DFT results

* film of Pm-3m TbHg(110) on P-3m1 Mg3Nb6O11(11-20): r2SCAN+rVV10 (remark: this method failed a lab check: work of separation) work of separation (WoS) 2.48 J/m²
* Cu(001) on MoSi2(101): r2SCAN+rVV10 interfacial cleavage energy 3.29 J/m², adhesion work (no more than twice the surface energy of the metal) 3.29 J/m², contact angle θ 51 °, interlayer distance at the interface 1.73 Å
* film of Fm-3m TbAs(100) on P6/mmm YCu5(10-10): r2SCAN+rVV10 work of separation (WoS) 1.67 J/m², shortest interatomic distance across the interface 2.72 Å, V_CPD 0.57 eV
* film of Cmcm YGe3(010) on R3m MoS2(0001): r2SCAN+rVV10 (remark: this method failed a lab check: work of separation) work of separation (WoS) 1.37 J/m²
* NiAl(110) on Sr-terminated SrHfO3(101): r2SCAN+rVV10 (remark: this method failed a lab check: a work of adhesion's change between two substrates) interfacial cleavage energy 1.54 J/m², adhesion work (no more than twice the surface energy of the metal) 1.54 J/m², contact angle θ 103 °
* film of Im-3m Nb(110) on Fd-3m YNi2(110): r2SCAN+rVV10 work of separation (WoS) 3.90 J/m², shortest interatomic distance across the interface 2.32 Å, V_CPD 0.60 eV
* film of P4/mmm TiAl(110) on F-43m HoAuSn(110): r2SCAN+rVV10 (remark: this method failed a lab check: work of separation) work of separation (WoS) 2.23 J/m²
* film of P63/mmc Tm(0001) on P-3m1 Sm2O2Se(01-11): r2SCAN+rVV10 (remark: this method failed a lab check: work of separation) work of separation (WoS) 1.51 J/m²
* Zn(0001) on Y2O3(110) (bixbyite structure): r2SCAN+rVV10 (remark: this method failed a lab check: a work of adhesion's change between two substrates) interfacial cleavage energy 1.08 J/m², adhesion work (no more than twice the surface energy of the metal) 1.08 J/m², contact angle θ 30 °
* film of P-4m2 Si3Ge(112) [diamond structure (110)] on Pbca HfO2(010): r2SCAN+rVV10 work of separation (WoS) 1.85 J/m², shortest interatomic distance across the interface 1.71 Å, dipole-induced potential shift at the interface 1.48 eV
* film of I4/mcm Ir3Si(001) on Im-3m Nb(100): r2SCAN+rVV10 work of separation (WoS) 5.62 J/m², shortest interatomic distance across the interface 2.61 Å, V_CPD 1.71 eV
* film of F-43m GaAs(110) on I-42d MgSiAs2(110), coincidence cell 2: r2SCAN+rVV10 interfacial separation energy per unit area 0.89 J/m², shortest interatomic distance across the interface 2.38 Å, dipole-induced energy shift at the interface 0.24 eV
* film of Pnma MoGe2(001) on Im-3m W(110): r2SCAN+rVV10 work of separation (WoS) 4.33 J/m², shortest interatomic distance across the interface 2.45 Å, V_CPD -0.74 eV
* film of P63/mmc Ti2AlN(0001) on I41md NbAs(101): r2SCAN+rVV10 work of separation (WoS) 4.00 J/m², shortest interatomic distance across the interface 2.38 Å, V_CPD 0.44 eV
* film of P63/mmc Pm(0001) on Pbcn W2C(101): r2SCAN+rVV10 work of separation (WoS) 4.01 J/m², shortest interatomic distance across the interface 2.48 Å, V_CPD -1.11 eV
* film of Fm-3m ThSe(100) on P4/mmm MnIr(110): r2SCAN+rVV10 work of separation (WoS) 2.65 J/m², shortest interatomic distance across the interface 2.56 Å, V_CPD -2.11 eV